rev-vdW-DF2 run on elementary step AlH(CH3)Cl* → AlH(CH3)* + Cl* on the Al/Cu-terminated θ-CuAl2(101) surface finished: TS Al···Cl distance (bond cleavage) = 3.16 Å, modulus of the imaginary harmonic frequency of the transition structure on a rigid slab = 69 cm⁻¹, net Bader charge of the adsorbate at the transition state = -0.46 e, zero-point vibrational energy correction to the forward reaction barrier = -0.02 eV